{"compound": "EuAcPd₄", "space_group": "F4̄3m", "method": "DFT-r2SCAN", "magnetic moment per atom [μB per atom]": 1.20}